{"formula": "α-cristobalite SiO2(101) with 4.9 single silanols per nm²", "case": "band of the antisymmetric Si-C stretch of CH3 bonded to Si (mixed with the skeletal bend at Si bonded to two C, Cl and O; rock of CH3 bonded to Si; one mode per cell) at the reacting site after the step O-H* + SiMe3Cl → O-SiMe2Cl* + CH4, 1.6 nm² cell", "xc": "DFT-PBEsol", "remark": "such values missed their lab check in r2SCAN+rVV10; the product may have lower forms", "ν̃_harm [cm⁻¹]": 803}
{"formula": "otherwise H-covered Si(001)-2×1, with its top layer of Ge", "case": "band of the antisymmetric B-H stretch of BH2 bonded to two Ge (one mode per cell) at the reacting site after the step B2H6(g) → BH3* + BH3(g) (at the two atoms of one dimer (bare Ge and bare Ge)), 2.4 nm² cell", "xc": "DFT-PBEsol", "remark": "the product may have lower forms", "ν̃_harm [cm⁻¹]": 2568}
{"formula": "alpha-Al2O3", "sg": "No. 167", "case": "complex formed by a magnesium-for-aluminum substitution and a carbon-for-oxygen substitution, charge +1, C1 symmetry, local vibrational mode: the only one", "xc": "RPBE at r²SCAN's lattice", "remark": "its lab check passed, but had no case like this; may lie within the host's longitudinal optical band", "ν_harm [cm⁻¹]": 898}
{"formula": "(0001) surface of β-Si3N4 bearing 6.0 NH2 and 6.0 NH per square nanometer", "case": "band of the rock of NH2 bonded to Si (the higher in wavenumber of 2 such; one mode per cell) at the reacting site after the step N-H* + HfCp(NMe2)3 → N-Hf(C5H5)(NMe2)2* + HNMe2, supercell cross-section 1.5 nm²", "xc": "r²SCAN+rVV10", "remark": "such values missed their lab check in r2SCAN+rVV10; the product may have lower forms", "ν̃_harm [cm⁻¹]": 949, "harmonic wavenumber with deuterium substituted for hydrogen [cm⁻¹]": 742}
{"formula": "baddeleyite-type HfO2", "case": "complex formed by the hydrogen interstitial and a silicon-for-hafnium substitution, charge -1, C1 symmetry, local vibrational mode: the 3rd highest of 6", "xc": "RPBE at r²SCAN's lattice", "remark": "its lab check passed, but had no case like this", "ν_harm [cm⁻¹]": 929}
{"formula": "4H-SiC", "case": "complex formed by a carbon self-interstitial and carbon on the silicon site, 4H polytype, charge +1, Cs symmetry, local vibrational mode: the highest of 7, shared by the defect's C and C", "xc": "RPBE at r²SCAN's lattice", "ν_harm [cm⁻¹]": 1406}